DFT results

- ZnAu3 (Pm-3m): HSEsol (remark: without LO-TO splitting) top zone-centre optical mode 154 cm-1
- ZnBiInS4 (Imma): GGA-PBEsol polycrystalline shear modulus in the Voigt-Reuss-Hill approximation 23.93 GPa, Young's modulus (Voigt–Reuss–Hill average) 64.44 GPa, ν_VRH 0.346, polycrystalline longitudinal elastic wave velocity vl 4.351 km/s, polycrystalline shear wave velocity 2.110 km/s
- SrMgC2O6 (R-3), -1% biaxial strain in the (0001) plane: GGA-PBEsol mean atomic volume 11.3 Å³ per atom
- Ge4SSeTe2 (R3m): HSE computed direct gap Eg,dir 1.030 eV
- MnInGaTe4 (I-4), on the lattice of MgInGaTe4: TASK largest atomic spin magnetic moment 4.502 Bohr magnetons
- AlGaSb2O8 (P2), -1% (001) biaxial strain: DD-r2SCANH computed direct gap Eg,dir 5.052 eV
- Mg4ZnCdSe6 (P1): MACE-MPA-0+D3(BJ) (machine-learned potential) heat of formation -1.04 eV/atom
- ZrS2 (Fd-3m): LDA computed bandgap 0.36 eV; vs experiment: ZrS2 (P-3m1): band gap = 1.68 eV (n-type)
- InAgZn (P-6m2): LDA (VWN) N(E) within ~0.2 eV of EF 0.292 states/eV per atom, mean carrier speed at the Fermi energy 11.17 10⁵ m/s
- Ga4C3 (R-3m): MACE-MPA-0 (machine-learned potential) lowest q = 0 optical phonon frequency ν_opt (minus sign if imaginary) 87.88 cm-1
- Pb2BiInS5 (Cmc21), on the lattice of Ba2BiInS5: r²SCAN (remark: without LO-TO splitting) top zone-centre optical mode 333 cm-1
- VPd (Pmma), +0.75% [100] uniaxial strain: HSE computed bandgap 0.00 eV